Simulation summary

compound  space group  system  theory  result
NaScS2  R-3m  +3% uniaxial strain along [11-20]  SevenNet-0+D3(BJ) (machine-learned potential)  energy relative to the unstrained cell 4.471 meV/atom; uniaxial stress, positive in tension 2.470 GPa
monoclinic zirconium dioxide  P2_1/c  +3% shear strain between [010] and [100]  rigid-ion Morse (force field)  energy relative to the unstrained cell 5.686 meV/atom; shear stress 5.137 GPa
PtCu3  P4/nmm  -  DFT-LDA  density of states within about 0.2 eV of the Fermi level 0.508 states/eV per atom
RbMg4PAs2  P4/mmm  -  DFT (PBEsol)  elastic constant C13 9.38 GPa; elastic constant C33 42.10 GPa; elastic constant C44 7.35 GPa; Poisson's ratio (Hill average) 0.254; longitudinal speed of sound in a polycrystal 4.154 km/s; transverse speed of sound in a polycrystal 2.387 km/s
RbCuWO4  I-4  +3% biaxial strain in the (001) plane  hybrid DFT (HSE06)  lattice constant a 6.093 Å; lattice constant c 7.679 Å; density 4.624 g/cm³; mean distance to the nearest neighbour 2.018 Å; shortest distance from Rb to its first shell of neighbours 3.138 Å; longest distance from Rb to its first shell of neighbours 3.163 Å
C10H16N2S2  P-1  at 1 GPa  HSE06+D3  calculated smallest direct gap 3.491 eV
zirconium disulfide  P6_3mc  +1% biaxial strain in the (0001) plane, other dimensions held  MACE-MPA-0+D3(BJ) (machine-learned potential)  energy relative to the unstrained cell 2.444 meV/atom; mean in-plane stress, positive in tension 1.692 GPa
CrW3C2N2  P3m1  -  DFT (r2SCAN)  formation energy -0.19 eV/atom
Mg3Pd4Al  I4/mmm  -  DFT (PBEsol)  formation energy -0.77 eV/atom
ZnRhF6  R-3  -  hybrid DFT (HSE06)  largest spin moment on one atom 0.797 μB
CaIrAu  Imma  -  hybrid DFT (HSE06)  volume 19.4 Å³/atom
MoIrSi  Pnma  -  mBEEF  density of states within about 0.4 eV of the Fermi level 0.687 states/eV per atom